DFT results

bixbyite In2O3 in Ia-3, Au on In's site, charge +1, spin 1/2, on the In site with 6 O at a mean 2.18 Å, about Ci symmetry, nucleus: In with 6 O at 2.13 to 2.23 Å, 3.87 Å from the atom with the most spin, mean of 2 alike; DD-PBE0 on HSE06 geometries (remark: this charge is never the stable one; rough, as it's sensitive to the k-mesh; the isotropic part lacks core polarization); isotropic ¹¹⁵In hyperfine coupling a -27.2 MHz; axial ¹¹⁵In hyperfine coupling b (A∥ = a + 2b) 2.61 MHz
cubic indium(III) phosphide in F-43m, Au incorporated on the In sublattice, charge +1, spin 3/2, about Td symmetry, nucleus: In with 4 P at 2.56 Å, 7.22 Å from the atom with the most spin, mean of 12 alike; r2SCAN on HSE06 geometries (remark: the ground state is unsure; the isotropic part lacks core polarization; in a test radical the isotropic part was over 25% off the all-electron value); isotropic ¹¹⁵In hyperfine coupling a -6.00 MHz; axial ¹¹⁵In hyperfine coupling b (A∥ = a + 2b) -0.16 MHz